First-principles data

crystal & system & theory & net spin moment inside the atomic spheres of the SiH at 66.25 fs [μB] & net spin moment inside the atomic spheres of the SiH at 86.55 fs [μB] \\
\hline
Si$_{0.5}$Ge$_{0.5}$(100)-(2×1) with one H on each dimer atom, then O added at 3.3 per nm² & recoil ejection of SiH from the surface, E$_{recoil}$ = 15.58 eV applied to SiH as a whole, directed along the outward surface normal, 1 Si-Ge and 2 Si-O surface bonds, Si 1.36 Å below the topmost atom, 1.22 nm² cell, 0 K, single trajectory & r2SCAN molecular dynamics & 0.17 & 0.23 \\